First-principles data

According to HSE06+SOC, the AlAs0.25P0.4375Sb0.3125/Ge heterojunction, strained to Ge (110) has a hole barrier from the first layer into the second of -0.779 eV, a theoretical first layer's gap of 1.331 eV and a theoretical second layer's gap of 0.716 eV.
According to HSE06+SOC, the GaN/In0.0625Al0.6875Ga0.25N heterojunction, strained to GaN (0001) (remark: this method failed a lab check: barrier for holes) has a hole barrier from the first layer into the second of 0.380 eV.
According to HSE06+SOC, the AlN/In0.0625Al0.75Ga0.1875N heterojunction, strained to AlN (0001) (remark: this method failed a lab check: barrier for holes) has a hole barrier from the first layer into the second of -0.431 eV.
According to HSE06+SOC, the InGaSb (87.5% In)/ZnMgTe (12.5% Zn) heterojunction, strained to In0.875Ga0.125Sb (110) (remark: a layer has next to no gap) has a hole barrier from the first layer into the second of 1.406 eV, a theoretical first layer's gap of 0.049 eV and a theoretical second layer's gap of 2.727 eV.
According to a dielectric-dependent hybrid+SOC, the BaTiO3/SrZrO3 heterojunction, strained to PbSnO3 (001) has a hole barrier from the first layer into the second of 0.916 eV, a theoretical first layer's gap of 3.064 eV and a theoretical second layer's gap of 5.913 eV.
At the a dielectric-dependent hybrid+SOC level, the β-(Al0.25Ga0.75)2O3/β-Al0.75In0.5Ga0.75O3 heterojunction, strained to β-Ga2O3 (010) (remark: this method failed a lab check: barrier for holes) shows a hole barrier from the first layer into the second of 0.025 eV.
According to a dielectric-dependent hybrid+SOC, β-Al0.75In0.25GaO3/β-Ga2O3 on β-In0.25Ga1.75O3(−201) (remark: this method failed a lab check: barrier for holes) has a hole barrier from the first layer into the second of 0.026 eV.
At the a dielectric-dependent hybrid+SOC level, the β-Al1.25In0.5Ga0.25O3/β-Al0.5In0.25Ga1.25O3 heterojunction, strained to β-Al1.25In0.5Ga0.25O3 (010) (remark: this method failed a lab check: barrier for holes) shows a hole barrier from the first layer into the second of -0.257 eV.
According to HSE06+SOC, Al0.25Ga0.75Sb/Cd0.375Mg0.625S0.0625Se0.6875Te0.25 on GaSb(110) has a hole barrier from the first layer into the second of 1.613 eV, a theoretical first layer's gap of 0.886 eV and a theoretical second layer's gap of 2.169 eV.
According to HSE06+SOC, the In0.0625Al0.875Ga0.0625N/AlN heterojunction, strained to AlN (0001) (remark: this method failed a lab check: barrier for holes) has a hole barrier from the first layer into the second of 0.236 eV.
At the a dielectric-dependent hybrid+SOC level, the β-Al0.75In0.25GaO3/β-(Al0.75Ga0.25)2O3 heterojunction, strained to β-Al0.5Ga1.5O3 (−201) (remark: this method failed a lab check: barrier for holes) shows a hole barrier from the first layer into the second of 0.463 eV.
According to HSE06+SOC, the ZnTe/InAs heterojunction, strained to GaSb (110) has a hole barrier from the first layer into the second of -0.130 eV, a theoretical first layer's gap of 1.953 eV and a theoretical second layer's gap of 0.253 eV.